First-principles data

r2SCAN predicts that TaP₄(101) (space group P4/mmm, #123) (10.8 Å slab) (remark: doubtful: it includes the strain energy of another functional's geometry) has a surface energy of 0.78 J/m2.